First-principles data

Formula, Space group, Method, Result, observed
MoMnSr2O6, "I4/mmm, No. 139", DFT (r2SCAN), ρ 5.72 g/cm3; formation energy ΔEcp relative to the most competing phases 17 meV per atom; cohesive energy (E_coh) 5.61 eV per atom; DOS at EF 0.22 per eV per atom, "MoMnSr2O6 ((NH4)3FeF6 type, Fm-3m): density 5.516 g/cm³ (X-ray density)"
MgInGaTe4, I-4, DD-r2SCANH with spin-orbit coupling, "smallest vertical gap relative to the band gap Eg, both from DD-r2SCANH 0.06 eV", -